r2SCAN+SOC predicts that VNiSb in F-43m (at 2.5 GPa) has a computed energy band gap of 0.00 eV.